First-principles data

r2SCAN meta-GGA gives Sc2RuP in Amm2 an average volume per atom of 17.5 Å³/atom.

r²SCAN + spin-orbit coupling gives Ti2PdBa4O10 in Cmce a spin-orbit-induced spin splitting in the valence band of 0.00 meV, a valence-band spin-splitting coefficient α of 0.00 eV Å, a SOC-induced conduction-band spin splitting of 0.00 meV and a CB spin-splitting coefficient α of 0.00 eV Å.

r2SCAN meta-GGA gives FeTiSi2 in Pbam a formation enthalpy of -0.56 eV/atom.

r2SCAN meta-GGA gives Sn4RhMg in I4/mcm a reflectivity (450 nm) of 60 %, a reflectivity (550 nm) of 61 %, a reflectivity (633 nm) of 64 % and a reflectivity (650 nm) of 65 %.

r2SCAN meta-GGA gives SnGaIn14 in P4/mmm an In–Ga nearest-neighbor distance of 3.22 angstrom, a nearest-neighbour In–In distance of 3.25 angstrom and an In–Sn nearest-neighbor distance of 3.28 angstrom.

r²SCAN+U+rVV10 gives Fe2TlNaBr8 in C2/m a formation enthalpy of -0.87 eV/atom.

r2SCAN meta-GGA predicts that Pd6SrAs2 in P4/mmm has a plasma frequency of 4.10 eV, an RMS Fermi velocity of 4.42 ×10⁵ m/s, a figure of merit ρ0λ of 14.1 ×10⁻¹⁶ Ω m², a ħω_p,min of 4.03 eV, a largest principal plasma frequency of 4.23 eV and a resistivity scaling figure of merit ρλ for the best axis of 13.8 ×10⁻¹⁶ Ω m².

r²SCAN+rVV10 gives In4HgSe3 in Pmn2_1 an average Bader volume per Hg atom of 36.6 Å^3, an average Bader volume per In atom of 27.1 Å^3 and an average Bader volume per Se atom of 37.6 Å^3.